First-principles data

We ran DFT (r2SCAN) on tetragonal Rh₃ScTi₂ (P4/mmm) and found that its interband ε2 (0.5 eV) is 70, its interband ε2 (0.75 eV) is 35, its interband ε2 (1 eV) is 27, its interband ε2 (1.25 eV) is 28, its interband ε2 (1.5 eV) is 23 and its interband ε2 (2 eV) is 17. When tetragonal GaGe₃La₂Pt₄ (P-4m2) is calculated with DFT (r2SCAN), the interband ε2 (0.5 eV) is 71, the interband ε2 (0.75 eV) is 49, the interband ε2 (1 eV) is 32, the interband ε2 (1.25 eV) is 22, the interband ε2 (1.5 eV) is 18 and the interband ε2 (2 eV) is 11. When pyrochlore Cu₂F₆Hg₂S is calculated with DFT (r2SCAN), the interband ε2 (3 eV) is 0.21 and the interband ε2 (5 eV) is 2.0. We ran DFT (r2SCAN) on orthorhombic SbZr₂ (Pnma) and found that its interband ε2 (3 eV) is 14 and its interband ε2 (5 eV) is 8.9. When tetragonal RhZn₃ (I4/mmm) is calculated with DFT (r2SCAN), the interband ε2 (0.5 eV) is 18, the interband ε2 (0.75 eV) is 29, the interband ε2 (1 eV) is 37, the interband ε2 (1.25 eV) is 27, the interband ε2 (1.5 eV) is 13 and the interband ε2 (2 eV) is 10. When hexagonal AsC₂GaTa₄ (P-6m2) is calculated with DFT (r2SCAN), the interband ε2 (3 eV) is 18 and the interband ε2 (5 eV) is 11. When cubic Co₄MgTi (F-43m) is calculated with DFT (r2SCAN), the interband ε2 (3 eV) is 18 and the interband ε2 (5 eV) is 6.0. We ran DFT (r2SCAN) on orthorhombic Al₆Cu₆La (Immm) and found that its interband ε2 (0.5 eV) is 74, its interband ε2 (0.75 eV) is 35, its interband ε2 (1 eV) is 26, its interband ε2 (1.25 eV) is 27, its interband ε2 (1.5 eV) is 24 and its interband ε2 (2 eV) is 24. We ran DFT (r2SCAN) on orthorhombic C₂Hf₄Si (Cmcm) and found that its interband ε2 (3 eV) is 13 and its interband ε2 (5 eV) is 9.4. When trigonal AgNi₂Pt₃ (P-3m1) is calculated with DFT (r2SCAN), the interband ε2 (0.5 eV) is 70, the interband ε2 (0.75 eV) is 48, the interband ε2 (1 eV) is 36, the interband ε2 (1.25 eV) is 32, the interband ε2 (1.5 eV) is 28 and the interband ε2 (2 eV) is 17. We ran DFT (r2SCAN) on tetragonal MgSnTa (P4/nmm) and found that its interband ε2 (3 eV) is 17 and its interband ε2 (5 eV) is 11. When orthorhombic GaPd₂Pt₅ (Pbam) is calculated with DFT (r2SCAN), the interband ε2 (3 eV) is 12 and the interband ε2 (5 eV) is 5.6. When tetragonal DyNi₂P₂ (I4/mmm) is calculated with DFT (r2SCAN), the interband ε2 (3 eV) is 12 and the interband ε2 (5 eV) is 7.6. We ran DFT (r2SCAN) on cubic Co₄ScTi (F-43m) and found that its interband ε2 (0.5 eV) is 69, its interband ε2 (0.75 eV) is 65, its interband ε2 (1 eV) is 58, its interband ε2 (1.25 eV) is 42, its interband ε2 (1.5 eV) is 35 and its interband ε2 (2 eV) is 25. We ran DFT (r2SCAN) on cubic Ag₂InMg (Fm-3m) and found that its interband ε2 (3 eV) is 11 and its interband ε2 (5 eV) is 1.7. When Rb2PaW3O12 (R-3m) is calculated with DFT (r2SCAN), the interband ε2 (3 eV) is 0.23 and the interband ε2 (5 eV) is 4.5.